Simulation summary

reaction Ru(chd)(CO)3* + O* → Ru(cyclo[CH2CHCHCHCHCH])(CO)3* + OH* on Ru(10-15), chd: 1,3-cyclohexadiene
functional: harmonic transition-state theory on optB88-vdW//rev-vdW-DF2
remark: the same calculation in rev-vdW-DF2 missed its lab check on barriers; the barrier may be far too high, as the path may not begin at the reactant's lowest pose
lg(k_f/s⁻¹) at 200 °C, site-normalised, unit coverages: -0.1
lg(k_f/s⁻¹) at 300 °C, site-normalised, unit coverages: 2.3
lg(k_f/s⁻¹) at 400 °C, site-normalised, unit coverages: 4.0
300 °C reverse rate constant per site at unit coverages, log10(k/s⁻¹): -7.3

reaction H₂* + O* → OH* + H* on Mo(110) precovered with 8.0 O per nm², 1.12 nm² cell
functional: harmonic transition-state theory on rev-vdW-DF2
remark: this method missed its lab check on clean surfaces' barriers; the layer rearranges into a higher form than its reference, and a lower one may exist
lg(k_f/s⁻¹) at 200 °C, site-normalised, unit coverages: 2.0
lg(k_f/s⁻¹) at 300 °C, site-normalised, unit coverages: 3.4
lg(k_f/s⁻¹) at 400 °C, site-normalised, unit coverages: 4.4
300 °C reverse rate constant per site at unit coverages, log10(k/s⁻¹): 4.7